Simulation summary

r²SCAN predicts that MgPtGa (P63/mmc) has a Pt 5d contribution to N(E_F) in states per eV per Pt atom of 0.20, a Ga 4s contribution to N(E_F) in states per eV per Ga atom of 0.079 and a Ga 4p contribution to N(E_F) in states per eV per Ga atom of 0.42. r²SCAN+rVV10 predicts that NiScInTe3 (Cmcm, no. 63) has a magnitude of the Ni spin magnetic moment with spin-orbit coupling of 0.43 μ_B.